First-principles data

formula  space group  theory  result
H2O4Cl2S  Cm  r²SCAN+D4  wavenumber of the strongest IR band 2686 cm-1; IR intensity of the strongest mode 5497 km/mol per formula unit; total IR intensity per unit volume 93.85 km/mol per Å³; maximum zone-center phonon frequency without the nonanalytic correction 2774 cm-1
CsPaS3  Pm-3m  r²SCAN+rVV10  wavenumber of the strongest IR band 273 cm-1; IR intensity of the strongest mode 4605 km/mol per formula unit; total IR intensity per unit volume 39.94 km/mol per Å³; ratio of strongest-line to total infrared intensity (I_max/I_tot) 79 %; maximum zone-center phonon frequency without the nonanalytic correction 273 cm-1
Sn2Cs2Se2S3  R3  r²SCAN+rVV10  wavenumber of the strongest IR band 342 cm-1; IR intensity of the strongest mode 501 km/mol per formula unit; total IR intensity per unit volume 4.61 km/mol per Å³; ratio of strongest-line to total infrared intensity (I_max/I_tot) 34 %; maximum zone-center phonon frequency without the nonanalytic correction 351 cm-1
MgCu2SiS4  Pmn2_1  DFT-r2SCAN  wavenumber of the strongest IR band 516 cm-1; IR intensity of the strongest mode 545 km/mol per formula unit; total IR intensity per unit volume 16.67 km/mol per Å³; ratio of strongest-line to total infrared intensity (I_max/I_tot) 22 %; maximum zone-center phonon frequency without the nonanalytic correction 516 cm-1